DFT (LDA) gives a sheet of TiSSe (on the lattice of SnSSe) (remark: doubtful) a conduction band minimum below the vacuum level of 5.75 eV.
HSEsol gives TiGe (F-43m) (remark: doubtful: the step to a band edge, which was taken from another method's bands, may not hold here) a calculated lowest direct bandgap of 0.773 eV.